First-principles data

Calculations on the vapor-phase conversion of ScCl3 to Sc(CH3N(CH3)NH)Cl2 by protonolysis with (CH3)2NNH2 (byproduct HCl) with ωB97X-D3(BJ) yield a Sc-N distance (new bond in the first product) of 1.95 Å, a Sc-N Mayer bond order (new bond in the first product) of 1.25, a Hirshfeld charge on the Sc in the first product of 0.60 e, a H-Cl distance (new bond in the second product) of 1.28 Å and a H-Cl Mayer bond order (new bond in the second product) of 0.99.

Calculations on gaseous Sc(NH2)2⁻ (singlet, anion of: diamidoscandium) with ωB97X-D3(BJ) yield a Sc-N distance (center to ligand) of 2.005 Å and a N-Sc-N angle of 125 degrees.

With ωB97X-D3(BJ), we obtain for the gas-phase protolysis Sc(N(CH3)2)3 + HCl → Sc(N(CH3)2)2Cl + HN(CH3)2 a Sc-N distance (reacting bond in the first reactant) of 2.00 Å, a Sc-N Mayer bond order (reacting bond in the first reactant) of 0.88, a Hirshfeld charge on the Sc in the first reactant of 0.68 e, a H-Cl distance (reacting bond in the second reactant) of 1.28 Å and a H-Cl Mayer bond order (reacting bond in the second reactant) of 0.99.

Calculations on gaseous Sc(NH2) (name: amidoscandium) with ωB97X-D3(BJ) yield a Sc-N distance of 1.935 Å.

Calculations on gaseous Sc(NH2)3 (name: triamidoscandium) with ωB97X-D3(BJ) yield a Sc-N distance (center to ligand) of 2.000 Å and a N-Sc-N angle of 120 degrees.